Computed values

At the hybrid DFT (HSE06) level, V_O with added F near the a-Al$_{2}$O$_{3}$/a-In$_{3}$GaZn$_{2}$O$_{8}$ interface (distance from interface 2 into the amorphous Al$_{2}$O$_{3}$: 0.4 Å) (remark: one site in one model; a nearby site is lower; a lower state of another sort isn't counted; includes a wider rearrangement of the stack; a lower structure may be missing; not checked against measurements) shows a binding energy (positive if bound) relative to interstitial F 4.8 Å into the amorphous Al2O3 (Fermi level at the VBM of amorphous In3GaZn2O8) of 1.73 eV, a binding energy (positive if bound) relative to interstitial F 4.8 Å into the amorphous Al2O3 (Fermi level at mid-gap of amorphous In3GaZn2O8) of 1.73 eV and a binding energy (positive if bound) relative to interstitial F 4.8 Å into the amorphous Al2O3 (Fermi level at the CBM of amorphous In3GaZn2O8) of 1.73 eV.